Calculated properties

Task: estimate the WC result for In5Sr (100) [Cmmm] (film 7.0 angstroms in thickness).
Answer: work function 3.2 eV

Q: What does DFT (PBEsol) give for a (10-10) film of TiNbNi2Zn2 (about 15 Å thick, with Pd for the outermost Ni)?
A: The work function is 4.8 eV.

Task: estimate the v2-sregTM result for NbTa2 (10-10) [P-3m1] (film 16.1 angstroms in thickness).
Answer: work function 4.0 eV

Q: What does EV93 give for the (001) surface of Y2NiN2 [I4/mmm] (11.9 Å film)?
A: The work function is 1.9 eV.

Q: What does vdW-DF3-opt1 give for a (110) film of Ru2Rh2NiAl5 (about 8 Å thick, with Ir for the outermost Ru)?
A: The work function is 5.1 eV.

Task: estimate the DFT-LDA result for AuCuHfZn (110) [F-43m] (film 6.7 angstroms in thickness).
Answer: work function 4.2 eV

Q: What does hybrid DFT (HSE06) give for a slab model of the (110) surface of CrNbRuTa (~11 Å thick)?
A: The work function is 4.6 eV.

Task: estimate the hybrid DFT (HSE06) result for a slab model of the (101) surface of Ge2W (thickness ≈ 12 Å, Al substituted for the outermost Ge).
Answer: work function 4.4 eV

Q: What does r2SCAN+SOC give for AuInPd (11-20) [R-3m] (film 4.4 angstroms in thickness)?
A: The work function is 4.5 eV.

Task: estimate the BEEF-vdW result for Al3CuY2 (10-10) [P63/mmc] (film 14.3 angstroms in thickness).
Answer: work function 3.4 eV

Q: What does DFT (r2SCAN) give for Ca3FeN3 (001) [Cmcm] (film 5.0 angstroms in thickness)?
A: The work function is 2.8 eV.

Q: What does r2SCAN+rVV10 give for Al5CoMn4 (110) [P4/mmm] (film 7.8 angstroms in thickness)?
A: The work function is 4.7 eV.

Q: What does r2SCAN+D3(BJ) give for ordered IrIn0.2Ga0.8 (110) [P4/mmm] (film 8.5 angstroms in thickness)?
A: The work function is 5.0 eV.

Task: estimate the DFT (PBEsol) result for the (100) surface of SrAuP [Immm] (6.4 Å film).
Answer: work function 3.6 eV

Q: What does DFT (r2SCAN) give for the (110) surface of ZrAg5 [P4/mmm] (8.3 Å film)?
A: The work function is 3.9 eV.

Task: estimate the hybrid DFT (HSE06) result for Ge3MoNi2 (110) [Pmc21] (film 9.8 angstroms in thickness).
Answer: work function 4.6 eV

Task: estimate the DFT (r2SCAN) result for Ni2Si2Sr (101) [I4/mmm] (film 11.2 angstroms in thickness).
Answer: work function 4.4 eV

Q: What does DFT (r2SCAN) give for FeRhTaZn (110) [F-43m] (film 10.6 angstroms in thickness)?
A: The work function is 4.8 eV.

Q: What does DFT (r2SCAN) give for Co6NiPd (11-20) [P3m1] (film 3.8 angstroms in thickness)?
A: The work function is 4.5 eV.

Task: estimate the DFT (PBEsol) result for Co2Ir3Ru2 (100) [C2/m] (film 13.0 angstroms in thickness).
Answer: work function 4.9 eV

Q: What does hybrid DFT (HSE06) give for Cu2MgZn4 (100) [I4/mmm] (film 9.5 angstroms in thickness) (remark: doubtful)?
A: The work function is 3.9 eV.

Q: What does DFT (r2SCAN) give for ordered InAs0.5Sb0.5 (010) [C2/m] (film 10.1 angstroms in thickness)?
A: The work function is 4.6 eV.

Q: What does r2SCAN+D3(BJ) give for Au3CuIn2Sn6 (10-10) [P-3m1] (film 11.4 angstroms in thickness)?
A: The work function is 4.3 eV.

Task: estimate the DFT (PBEsol) result for the (100) surface of LaRuAsO [P4/nmm] (6.1 Å film).
Answer: work function 3.7 eV